Computed values

Formula; System; Method; Remark; ⁹¹Zr hyperfine interaction tensor eigenvalue closest to zero [MHz]; ⁹¹Zr principal hyperfine coupling constant of intermediate magnitude [MHz]; ⁹¹Zr principal hyperfine coupling constant of largest magnitude [MHz]
m-ZrO2; complex formed by interstitial H and a substitutional La impurity at the Zr site (H_i–La_Zr), charge +1, spin 1/2, about C1 symmetry, nucleus: Zr with 7 O at 2.01 to 2.37 Å, 2.13 Å from the atom with the most spin; DFT-HSE06; "a lower, rearranged state exists; the isotropic part is numerically unsure by about 3 MHz; the isotropic part lacks core polarization"; 13.7; 16.5; 18.1